First-principles data

Calculations on a neutral Ga atom on Si's site in clean Si(001)-2×1, strained by +1.5% in its plane (2.44 nm² cell) with r2SCAN+rVV10 (remark: a bare dimer is flat rather than buckled in some state; on this stretched face a flat dimer may be lower) yield an average Ga–host bond length in the topmost atomic layer of 2.39 angstrom, a mean Ga–host bond length with Ga one atomic layer below the topmost layer of 2.42 angstrom, a ⟨d(Ga–host)⟩, layer 3, between dimer rows of 2.42 angstrom, an average Ga–host bond length, third atomic layer, beneath a dimer row of 2.58 angstrom, a mean Ga–host bond distance at a fourth-layer site between the dimer rows of 2.42 angstrom and an average Ga bond length to host neighbours, layer 4 (under a dimer row) of 2.45 angstrom.